DFT results

- amorphous In-Ga-Zn oxide (In:Ga:Zn = 2:1:1), O atom (bonded to 2 In and 1 Ga; 2.96 Å from the defect) at an O vacancy (charge 0; the missing O was bonded to 3 In and 1 Ga; nearest metals In at 1.8 Å, Ga at 1.9 Å, In at 2.6 Å, In at 3.4 Å and In at 3.6 Å): HSE06 on r2SCAN geometries (remark: such values missed their lab check; a learned potential made the glass) quadrupole coupling C_Q of ¹⁷O 2.85 MHz
- a-In–Ga–Zn–O with cation ratio In:Ga:Zn = 10:1:1, O atom (bonded to 4 In; 3.29 Å from the defect) at an O vacancy (charge 0; the missing O was bonded to 4 In; nearest metals In at 1.9 Å, In at 2.1 Å, In at 2.3 Å, In at 2.3 Å and In at 3.4 Å): LAK on r2SCAN geometries (remark: such values missed their lab check; a learned potential made the glass) quadrupole coupling C_Q of ¹⁷O -1.49 MHz
- amorphous In-Ga-O with In:Ga = 1:1, O atom (bonded to 1 In and 2 Ga at 1.84 to 2.09 Å), defect-free, quenched sample 4: r2SCAN with semicore states (remark: such values missed their lab check; a learned potential made the glass) quadrupole coupling C_Q of ¹⁷O 5.72 MHz
- a-In–Ga–Zn–O with cation ratio In:Ga:Zn = 5:1:3, O atom (bonded to 1 In, 2 Ga and 1 Zn at 1.90 to 2.27 Å), defect-free, quenched sample 2: r2SCAN with semicore states (remark: such values missed their lab check; a learned potential made the glass) quadrupole coupling C_Q of ¹⁷O 3.07 MHz
- amorphous In-Ga-Zn oxide (In:Ga:Zn = 1:3:2), O atom (bonded to 2 Ga and 2 Zn; to 2 Ga and 1 Zn without the defect; 3.16 Å from the defect) at an O vacancy (charge +2; the missing O was bonded to 2 In and 1 Zn; nearest metals In at 2.2 Å, In at 2.5 Å, Zn at 2.7 Å, Ga at 3.4 Å and Ga at 3.5 Å): HSE06 on r2SCAN geometries (remark: such values missed their lab check; a learned potential made the glass; includes a lasting rearrangement of the glass) quadrupole coupling C_Q of ¹⁷O 3.57 MHz
- amorphous Ga₂O₃, O atom (bonded to 3 Ga; 3.63 Å from the defect) at an O vacancy holding two H (charge +2; as one H on metal and a hydroxyl; the missing O was bonded to 4 Ga; nearest metals Ga at 1.8 Å, Ga at 2.1 Å, Ga at 2.2 Å, Ga at 2.4 Å and Ga at 3.3 Å): r²SCAN (remark: such values missed their lab check; a learned potential made the glass) quadrupole coupling C_Q of ¹⁷O 5.35 MHz, field-gradient asymmetry η 0.52
- low-density amorphous structure of InGaZnO₄ at 5.53 grams per cubic centimetre, O atom (bonded to 1 In and 2 Ga at 1.82 to 2.10 Å), defect-free, quenched sample 8: HSE06 on r2SCAN geometries (remark: such values missed their lab check; a learned potential made the glass) quadrupole coupling C_Q of ¹⁷O 5.77 MHz
- a-In–Ga–Zn–O with cation ratio In:Ga:Zn = 5:1:6, O atom (bonded to 2 In and 2 Zn at 1.88 to 2.22 Å), defect-free, quenched sample 4: r2SCAN with semicore states (remark: such values missed their lab check; a learned potential made the glass) quadrupole coupling C_Q of ¹⁷O -2.02 MHz
- a-In–Ga–Zn–O with cation ratio In:Ga:Zn = 2:1:3, O atom (bonded to 2 In and 2 Zn; 3.46 Å from the defect) at interstitial H (charge +1; as a hydroxyl; nearest metals Zn at 2.4 Å, Zn at 2.4 Å, In at 2.7 Å, In at 2.8 Å and In at 2.8 Å): r²SCAN (remark: such values missed their lab check; a learned potential made the glass) quadrupole coupling C_Q of ¹⁷O -1.40 MHz, field-gradient asymmetry η 0.86
- amorphous In₂O₃, O atom (bonded to 4 In; 3.53 Å from the defect) at interstitial H (charge -1; as a hydroxyl; nearest metals In at 2.7 Å, In at 2.8 Å, In at 2.9 Å, In at 3.0 Å and In at 3.1 Å): LAK on r2SCAN geometries (remark: such values missed their lab check; a learned potential made the glass; it may ionize in a larger cell; metals trap two of the electrons, and in HSE06 such forms are almost never as stable as charge +1) quadrupole coupling C_Q of ¹⁷O 2.18 MHz
- amorphous In-Ga-Zn oxide (In:Ga:Zn = 4:1:1), O atom (bonded to 3 In and 1 Ga; 2.57 Å from the defect) at interstitial H (charge +1; as a hydroxyl; nearest metals Zn at 2.3 Å, In at 2.6 Å, Ga at 2.7 Å, In at 2.7 Å and In at 2.9 Å): r²SCAN (remark: such values missed their lab check; a learned potential made the glass; includes a lasting rearrangement of the glass) quadrupole coupling C_Q of ¹⁷O -2.17 MHz, field-gradient asymmetry η 0.22
- a-In–Ga–Zn–O with cation ratio In:Ga:Zn = 1:1:2, O atom (bonded to 2 In and 1 Ga; 3.17 Å from the defect) at an O vacancy (charge 0; the missing O was bonded to 1 In, 1 Ga and 2 Zn; nearest metals Zn at 1.8 Å, Ga at 2.1 Å, In at 2.5 Å, Zn at 2.6 Å and Zn at 2.9 Å): r²SCAN (remark: such values missed their lab check; a learned potential made the glass) quadrupole coupling C_Q of ¹⁷O 3.64 MHz, field-gradient asymmetry η 0.62